First-principles data

r2SCAN run on CaNiAgGe (100) surface in P4/nmm, 7.9 Å film finished: vacuum work function = 3.25 eV
r²SCAN+SOC run on RhPt5Pd4 (101) surface in P4/mmm, 10.9 Å film finished: vacuum work function = 4.97 eV